First-principles data

beta-Si₃N₄, Ga atom occupying a Si lattice site, charge 0, spin 1/2, about Cs symmetry, nucleus: N with 3 Si at 1.74 to 1.76 Å, 2.82 Å from the atom with the most spin, mean of 2 alike
functional: DFT-HSE06
principal component of A(¹⁴N) with the smallest absolute value: 1.23 MHz
¹⁴N HFC principal value A_ii (second largest in magnitude): 1.24 MHz
principal ¹⁴N hyperfine coupling constant of largest magnitude: 18.5 MHz
core contribution to A_iso(¹⁴N): -5.61 MHz